Calculated properties

1. LaPrMo4Si4C2 [I4/mmm]: v2-sregTM (remark: 4f levels left out) calculated E_gap 0.00 eV
2. AgSbH6 [Fm-3m]: PBEsol calculated E_gap 0.00 eV